First-principles data

Q: What does r²SCAN ΔSCF on r²SCAN+rVV10 geometries give for a C atom (in a molecule with no bond to the surface; bonded to H, C and 2 Co) of intact adsorbed dicobalt hexacarbonyl tert-butylacetylene on amorphous SiO2 surface with OH at an areal density of 4.1 nm⁻² (surface concentration Γ = 0.69 nm⁻²) (remark: its lab check passed, but had no case like this; one small patch, and a learned potential made the glass; the surface is metastable, as it has a lower form)?
A: The C 1s core-level binding energy (CLBE, from the surface's pre-adsorption vacuum level, aligned to one measured peak) is 289.58 eV.